Simulation summary

The Zr(C) defect in C (carbon) (space group Fd-3m) (charge -1, spin 1/2, about D2d symmetry, nucleus: C with 4 C at 1.49 to 1.57 Å, 2.58 Å from the atom with the most spin, mean of 4 alike) was studied in r2SCAN on HSE06 geometries (remark: in a test radical the isotropic part was over 25% off the all-electron value), where its carbon-13 contact hyperfine coupling equals -1.97 MHz and its b(¹³C) (where A∥ = a + 2b) equals 0.58 MHz. Within HSE06 hybrid DFT, Be on Si's site next to Ga on Si's site in 4H-SiC (space group P63mc) (4H polytype, charge 0, spin 1/2, on the hexagonal site of Si and the hexagonal site of Si, about C1 symmetry, nucleus: C with 3 Si at 1.85 to 1.87 Å and 1 Be at 1.89 Å, with the most spin) (remark: not fully relaxed; probably depends on the cell's size) is found to have a carbon-13 contact hyperfine coupling of 17.7 MHz, a b(¹³C) (where A∥ = a + 2b) of 17.3 MHz, a Voronoi spin population of the atom of 0.169 electrons, a PAW-sphere s spin population of the atom of 0.006 electrons and a N_p↑ − N_p↓ in the atom's PAW sphere of 0.098 electrons. Within HSE06 hybrid DFT, a nearest-neighbor S(N)–C(N) pair in cubic boron nitride (charge +1, spin 1/2, about Cs symmetry, nucleus: C with 4 B at 1.57 to 1.70 Å, part of the defect and with the most spin) is found to have a carbon-13 contact hyperfine coupling of 17.3 MHz, a b(¹³C) (where A∥ = a + 2b) of 42.4 MHz, a Voronoi spin population of the atom of 0.359 electrons, a PAW-sphere s spin population of the atom of 0.010 electrons and a N_p↑ − N_p↓ in the atom's PAW sphere of 0.235 electrons. A nearest-neighbor Sn(Hf)–C(O) pair in monoclinic hafnium dioxide (space group P21/c) (charge -1, spin 1/2, on the O site with 4 Hf at a mean 2.20 Å, about C1 symmetry, nucleus: C with 1 Sn at 2.06 Å and 3 Hf at 2.24 to 2.31 Å, part of the defect and with the most spin) was studied in r2SCAN on HSE06 geometries (remark: this charge is never the stable one; in a test radical the isotropic part was over 25% off the all-electron value), where its carbon-13 contact hyperfine coupling equals 93.7 MHz and its b(¹³C) (where A∥ = a + 2b) equals 62.9 MHz.